Simulation summary

crystal	symmetry	system	functional	remark	result	experiment
C2 Ge1 Si1(11-20)	R3m	thickness t = 6.3 Å	DFT (PBEsol)	-	average nearest-neighbor distance 1.693 Å; film thickness measured between the outermost atomic centers 5.132 Å; minimum distance between any two atoms 1.336 Å	-
Cu1 In1 S1 Te1(11-20)	R3m	thickness t = 6.3 Å	DFT (PBEsol)	-	E_surf 0.4 J m-2	-
B2 AlIr	Pm-3m	neutral Ir vacancy, 32-atom cell, Ir-rich	DFT (PBEsol)	-	ΔE_f 1.3 eV	-
Mg6 O2 Pb1 Sn1	I4/mmm	S_{O} center, substituted fraction x = 1/6	DFT (PBE)	-	length of lattice vector a 6.347 Å; c-axis lattice parameter 8.948 Å; average distance from the dopant site to its 6 nearest neighbors 2.463 Å; change in average atomic volume 5.493 %	-
γ-nickel(111)	-	thickness t = 5.9 Å	DFT (PBEsol)	-	E_vac − E_F 5.2 eV	work function 5.24 eV (single crystal, (111) face, recommended from several methods)
Ge1 Ni2 Si1 Ti2(100)	Pmn2_1	thickness t = 7.4 Å	DFT (PBE)	-	average nearest-neighbor distance 2.385 Å; film thickness measured between the outermost atomic centers 6.090 Å; minimum distance between any two atoms 2.263 Å	-
Al1 As2 Ga2 Sb1(11-20)	P3m1	thickness t = 4.1 Å	DFT (LDA)	doubtful: it includes the strain energy of another functional's geometry	E_surf 0.6 J m-2	-
Hf1 S4 Sn1	P2_1	-	DFT (PBE)	doubtful: it includes the strain energy of another functional's geometry	ΔE_f -0.8 eV per atom	-
1T-titanium(IV) selenide	-	-	PBE+D3(BJ)	-	length of lattice vector a 3.481 Å; c-axis lattice parameter 5.850 Å; mass density 5.568 g/cm^3; average nearest-neighbor distance 2.541 Å; avg. interlayer spacing 5.850 Å	a = 3.536, c = 6.021 Å (1T, powder X-ray diffraction), density 5.26 g/cm³ (hexagonal)
Hf1 N3 V1 Zr1(11-20)	P3m1	thickness t = 4.7 Å	DFT (PBE)	doubtful	E_surf 2.4 J m-2	-
C4 V1 Zr3	Pm-3m	Ta_{V} center, substituted fraction x = 1/4	DFT (r2SCAN)	-	length of lattice vector a 4.610 Å; average distance from the dopant site to its 6 nearest neighbors 2.310 Å; change in average atomic volume 0.797 %	-
TiSnS4	Imma	(110) surface, 10.2 Å film	hybrid DFT (HSE06)	-	calculated E_g 1.7 eV	-